DFT results

GeSi (space group Amm2, no. 38), in the unit cell of SiSn
functional: DFT-PBE
mean distance to the closest neighbouring atom: 2.613 Å
mean distance d_avg of the 4 nearest atoms from the Ge site: 2.641 Å

AuTlSe2 (space group I-4m2), on the lattice of AgTlSe2
functional: DFT-r2SCAN
mean distance to the closest neighbouring atom: 2.718 Å
mean distance d_avg of the 4 nearest atoms from the Au site: 2.523 Å

CrHfN3Ta (space group P3m1, no. 156), in the unit cell of HfTiTaN3
functional: DFT (LDA)
mean distance to the closest neighbouring atom: 2.145 Å
mean distance d_avg of the 6 nearest atoms from the Cr site: 2.095 Å

1T'-MoTe2, -2.4% biaxial strain in (001), no Poisson relaxation
functional: PBE+D3(BJ)
mean distance to the closest neighbouring atom: 2.714 Å
minimum first-shell coordination distance d_min of Te: 2.691 Å
maximum first-shell Te–neighbour separation r_max: 2.764 Å

L12 ZrIr3 (space group Pm-3m), +1% biaxial strain in the (001) plane, other dimensions held
functional: DFT-PBE
mean distance to the closest neighbouring atom: 2.827 Å
minimum first-shell coordination distance d_min of Ir: 2.827 Å
maximum first-shell Ir–neighbour separation r_max: 2.841 Å

CuAu-ordered AsGa2P, uniaxial strain ∥ [001]: +1%, transverse dimensions constant
functional: DFT-PBEsol
mean distance to the closest neighbouring atom: 2.395 Å
minimum first-shell coordination distance d_min of Ga: 2.381 Å
maximum first-shell Ga–neighbour separation r_max: 2.440 Å

Al2InN8Sc4Y (space group Cm, no. 8), in the unit cell of YInGa4Al2N8
functional: DFT-PBE
mean distance to the closest neighbouring atom: 1.952 Å
mean distance d_avg of the 4 nearest atoms from the Sc site: 2.041 Å

F3Ga (space group R-3c, no. 167), in the unit cell of AlF3
functional: DFT-PBE
mean distance to the closest neighbouring atom: 1.906 Å
mean distance d_avg of the 6 nearest atoms from the Ga site: 1.906 Å

O5Ta2 (space group Pmmn, no. 59), uniaxial strain ∥ [010]: -2.25%, transverse dimensions constant
functional: DFT-PBE
mean distance to the closest neighbouring atom: 1.895 Å
minimum first-shell coordination distance d_min of O: 1.848 Å
maximum first-shell O–neighbour separation r_max: 2.177 Å

IrO2 (space group P42/mnm), -3% uniaxial strain along [110], other dimensions held
functional: DFT-r2SCAN
mean distance to the closest neighbouring atom: 1.935 Å
minimum first-shell coordination distance d_min of Ir: 1.909 Å
maximum first-shell Ir–neighbour separation r_max: 1.992 Å

alpha-Al2S4Zn, in the unit cell of ZnCr2S4
functional: DFT-PBEsol
mean distance to the closest neighbouring atom: 2.317 Å
mean distance d_avg of the 6 nearest atoms from the Al site: 2.386 Å

B4Ru (space group Pnnm, no. 58), in the unit cell of FeB4
functional: DFT-PBE
mean distance to the closest neighbouring atom: 1.739 Å
mean distance d_avg of the 12 nearest atoms from the Ru site: 2.151 Å

GaMn2NNi (space group P4/mmm, no. 123), under +3.6% shear between [001] and [100]
functional: DFT-PBEsol
mean distance to the closest neighbouring atom: 2.020 Å
minimum first-shell coordination distance d_min of N: 1.857 Å
maximum first-shell N–neighbour separation r_max: 1.914 Å

MoPtS4, freestanding sheet
functional: DFT-PBE
mean distance to the closest neighbouring atom: 2.412 Å
separation of the outermost nuclei along the surface normal: 3.237 Å
lattice constant a: 3.249 Å
b lattice parameter: 5.812 Å
mean distance d_avg of the 6 nearest atoms from the Pt site: 2.501 Å

S3SeSn6Te2 (space group C2/m, no. 12), in the unit cell of Pb6S3SeTe2
functional: DFT-r2SCAN
mean distance to the closest neighbouring atom: 2.856 Å
mean distance d_avg of the 6 nearest atoms from the Sn site: 3.104 Å

Sn (space group P4/nmm, no. 129), uniaxial strain ∥ [001]: +2%, transverse dimensions constant
functional: DFT-PBEsol
mean distance to the closest neighbouring atom: 3.119 Å
minimum first-shell coordination distance d_min of Sn: 3.119 Å
maximum first-shell Sn–neighbour separation r_max: 3.166 Å

Mo4TaTiW2 (space group P4/mmm, no. 123), +2.25% biaxial strain in (001), no Poisson relaxation
functional: DFT-PBEsol
mean distance to the closest neighbouring atom: 2.766 Å
minimum first-shell coordination distance d_min of Mo: 2.764 Å
maximum first-shell Mo–neighbour separation r_max: 2.772 Å

HfSe4Zr (space group C2/m, no. 12), under +4.5% shear between [010] and [001]
functional: PBE+D3(BJ)
mean distance to the closest neighbouring atom: 2.659 Å
minimum first-shell coordination distance d_min of Zr: 2.667 Å
maximum first-shell Zr–neighbour separation r_max: 2.704 Å

Hf2Se6V, freestanding sheet, under an in-plane biaxial strain of +0.5%
functional: DFT-PBE
mean distance to the closest neighbouring atom: 2.608 Å
separation of the outermost nuclei along the surface normal: 3.211 Å
minimum first-shell coordination distance d_min of V: 2.562 Å
maximum first-shell V–neighbour separation r_max: 2.571 Å

Ga2SeTe2, freestanding sheet, in the unit cell of Sc2SeTe2
functional: DFT-PBE
mean distance to the closest neighbouring atom: 2.773 Å
separation of the outermost nuclei along the surface normal: 6.385 Å
mean distance d_avg of the 6 nearest atoms from the Ga site: 2.816 Å

Al2B3GaN6 (space group P3m1, no. 156), under +4.5% shear between [11-20] and [1-100]
functional: DFT-r2SCAN
mean distance to the closest neighbouring atom: 1.644 Å
minimum first-shell coordination distance d_min of Al: 1.797 Å
maximum first-shell Al–neighbour separation r_max: 1.877 Å

fluorite-type CoSi2, uniaxial strain ∥ [110]: +3%, transverse dimensions constant
functional: DFT (LDA)
mean distance to the closest neighbouring atom: 2.297 Å
minimum first-shell coordination distance d_min of Co: 2.297 Å
maximum first-shell Co–neighbour separation r_max: 2.317 Å

CdPb3SeTe3 (space group Pmmm, no. 47), uniaxial strain ∥ [010]: -3.6%, transverse dimensions constant
functional: DFT-PBEsol
mean distance to the closest neighbouring atom: 3.027 Å
minimum first-shell coordination distance d_min of Pb: 3.039 Å
maximum first-shell Pb–neighbour separation r_max: 3.222 Å

MoS4W, freestanding sheet, under an in-plane biaxial strain of +0.5%
functional: DFT-r2SCAN
mean distance to the closest neighbouring atom: 2.409 Å
separation of the outermost nuclei along the surface normal: 3.106 Å
minimum first-shell coordination distance d_min of W: 2.404 Å
maximum first-shell W–neighbour separation r_max: 2.415 Å